Computed values

With hybrid DFT (HSE06), we obtain for an added Cl atom (bonded to 1 Ge at 2.22 Å and 1 Hf at 3.03 Å with an angle of 125°; 1.2 Å into the amorphous HfO2 from the interface) at a Ge dangling bond (backed by three Ge) with added Cl (charge 0; 0.2 Å into the amorphous HfO2 from the interface) in a stack of Ge(001) with an overlayer of HfO2 (remark: one small model of the interface; includes a wider rearrangement of the stack) an IAO partial charge on Cl in the ground state of -0.22 e.